Ba3Cu4P4 (P-3m1), neutral P vacancy (4-fold site), 33-site supercell / r2SCAN+SOC / density of states within about 0.4 eV of the Fermi level 0.283 states/eV per atom